Simulation summary

| Formula | Space group | System | Theory | Remark | Result |
|---|---|---|---|---|---|
| tetragonal Au₃AgCu₂ | P4/mmm | - | HSE06 hybrid DFT | - | density of states within about 0.2 eV of the Fermi level 0.233 states/eV per atom |
| tetragonal V₈N(100) surface | P4₂/mnm | 4.3 Å thin film | DFT (PBEsol) | - | density of states within about 0.2 eV of the Fermi level 1.575 states/eV per atom |
| orthorhombic La₄GeP₂(110) surface | Cmcm | 8.1 Å thin film | r2SCAN+SOC | - | density of states within about 0.2 eV of the Fermi level 0.792 states/eV per atom |
| orthorhombic Hf₂Nb₂CN₂(100) surface | Imm2 | 11.0 Å thin film | r2SCAN meta-GGA | - | density of states within about 0.2 eV of the Fermi level 0.419 states/eV per atom |
| monoclinic CuNi₃Sn₂Sb | Cm | - | DFT-LDA | - | density of states within about 0.2 eV of the Fermi level 0.436 states/eV per atom |
| rhombohedral Sr₂CuSi | R3m | - | MS-B86bl | - | density of states within about 0.2 eV of the Fermi level 0.670 states/eV per atom; mean Fermi velocity 3.434 10⁵ m/s |
| LaRuIn₄ | - | (001) slab, thickness t ≈ 15 Å (ordered-cell indices) | DFT (PBEsol) | doubtful: the average over energy may be far from the value at the Fermi level itself, and can even change the other way | density of states within about 0.2 eV of the Fermi level 0.530 states/eV per atom |
| tetragonal CaCo₂Si₂N(100) surface | I4/mmm | 7.4 Å thin film | DFT-LDA | - | density of states within about 0.2 eV of the Fermi level 0.733 states/eV per atom |
| monoclinic Ta₃NbV(010) surface | C2/m | 6.8 Å thin film | DFT (PBEsol) | - | density of states within about 0.2 eV of the Fermi level 1.367 states/eV per atom |
| trigonal GdLa₂O₃(101̄0) surface | P3̄m1 | 12.2 Å thin film | HSEsol | - | density of states within about 0.2 eV of the Fermi level 0.329 states/eV per atom; spin polarisation near the Fermi level -4.09 % |
| trigonal Hf₃TiAs₄(112̄0) surface | P3m1 | 3.7 Å thin film | HSE06 hybrid DFT | - | density of states within about 0.2 eV of the Fermi level 0.381 states/eV per atom |
| Y4PdNi | C2/c | (001) surface, 10.2 Å film | r2SCAN meta-GGA | - | density of states within about 0.2 eV of the Fermi level 1.068 states/eV per atom |
| tetragonal Fe₃Pt₂Ni(110) surface | P4/mmm | 7.5 Å thin film | HISS | - | density of states within about 0.2 eV of the Fermi level 0.271 states/eV per atom; spin polarisation near the Fermi level -14.68 %; largest spin moment on one atom 3.554 μB |
| monoclinic AuAsTe(100) surface | C2/m | 22.9 Å thin film | r2SCAN meta-GGA | - | density of states within about 0.2 eV of the Fermi level 0.189 states/eV per atom |
| monoclinic Ag₂Al(010) surface | P2₁/m | 10.4 Å thin film | DFT (PBEsol) | doubtful | density of states within about 0.2 eV of the Fermi level 0.265 states/eV per atom |
| orthorhombic WMo(010) surface | Cmme | 6.7 Å thin film | optB88-vdW | - | density of states within about 0.2 eV of the Fermi level 0.982 states/eV per atom |
| tetragonal Sr₂Ag(101) surface | I4/mcm | 15.8 Å thin film | v2-sregTM | doubtful | density of states within about 0.2 eV of the Fermi level 0.824 states/eV per atom |
| tetragonal Zr₃Ti₂Ag(110) surface | P4/mmm | 8.7 Å thin film | r2SCAN+SOC | - | density of states within about 0.2 eV of the Fermi level 1.272 states/eV per atom |
| trigonal PdNiAuIn₂ | P3m1 | - | SCAN+rVV10 | - | density of states within about 0.2 eV of the Fermi level 0.457 states/eV per atom |
| tetragonal La₂ScAg(110) surface | P4mm | 5.0 Å thin film | HSE06 hybrid DFT | - | density of states within about 0.2 eV of the Fermi level 0.863 states/eV per atom |
| orthorhombic CaPd₂Sn(100) surface | Pmmn | 11.4 Å thin film | r2SCAN+D3(BJ) | - | density of states within about 0.2 eV of the Fermi level 0.411 states/eV per atom |
| V11Pt | Immm | (001) surface, 18.7 Å film | HSEsol | - | density of states within about 0.2 eV of the Fermi level 0.784 states/eV per atom |
| RhPdAs | - | (101̄0) slab, approximately 11 Å thick, indexed in the ordered unit cell, with Pt on the outermost Pd sites | DFT (PBEsol) | - | density of states within about 0.2 eV of the Fermi level 0.411 states/eV per atom |
| orthorhombic Ag₃CuIn(100) surface | Pnma | 13.9 Å thin film | DFT-LDA | doubtful | density of states within about 0.2 eV of the Fermi level 0.327 states/eV per atom |
| CuGa2Te4 | I-42m | - | HSE06 hybrid DFT | - | density of states within about 0.2 eV of the Fermi level 0.409 states/eV per atom |
| Nb2Pt | I4/mcm | (101) surface, 8.0 Å film | HISS | - | density of states within about 0.2 eV of the Fermi level 0.682 states/eV per atom |
| WCo2Ni | I4/mmm | (100) surface, 3.6 Å film | r2SCAN meta-GGA | - | density of states within about 0.2 eV of the Fermi level 1.605 states/eV per atom |
| tetragonal Ti₄Rh₅Al(110) surface | P4/mmm | 6.2 Å thin film | DFT (PBEsol) | - | density of states within about 0.2 eV of the Fermi level 0.922 states/eV per atom |
| tetragonal Ta₄Mn(110) surface | I4/m | 15.3 Å thin film | HSE06 hybrid DFT | - | density of states within about 0.2 eV of the Fermi level 0.577 states/eV per atom |
| hexagonal VFeSb(112̄0) surface | P6₃/mmc | 4.3 Å thin film | r2SCAN meta-GGA | doubtful | density of states within about 0.2 eV of the Fermi level 0.514 states/eV per atom; spin polarisation near the Fermi level -20.84 %; largest spin moment on one atom 2.864 μB |
| TiAl₃ | - | (111) slab, slab thickness of about 9 Å | LDA (VWN) | - | density of states within about 0.2 eV of the Fermi level 0.431 states/eV per atom |
| tetragonal Ni₃Sn(100) surface | I4/mmm | 5.6 Å thin film | HSE06 hybrid DFT | - | density of states within about 0.2 eV of the Fermi level 0.477 states/eV per atom |